Simulation summary

Q: What does r2SCAN on r2SCAN+rVV10 geometries give for a surface Ru atom (bonded to H and 9 Ru, and to C of the adsorbate; 0.1 Å above the adsorbate-free surface's top heavy atom) beside the adsorbed product of the step OMe* → H2C=O* + H* (earlier: OMe is adsorbed alone) on bare Ru(0001) (coverage 0.99 per nm²) (remark: the product may have lower forms)?
A: The atoms-in-molecules (AIM) charge on Ru in the ground state is 0.14 e and the Bader charge on Ru in the core-hole state, including the charge of the hole is -0.18 e.

Task: estimate the r2SCAN on r2SCAN+rVV10 geometries result for a surface Ru atom (bonded to 6 Al and 4 Ru, and to Cl of the adsorbate; level with the adsorbate-free surface's top heavy atom; one of 3 alike) beside reacted WOCl4 (split into Cl3OW (on Al and Ru) and Cl (on Al and Ru)) on bare RuAl(110) (coverage 1.00 per nm²) (remark: other products may be lower).
Answer: atoms-in-molecules (AIM) charge on Ru in the ground state -1.62 e, Bader charge on Ru in the core-hole state, including the charge of the hole -1.49 e and spread of the Ru 3d5/2 initial-state shifts across like atoms (highest minus lowest) 0.15 eV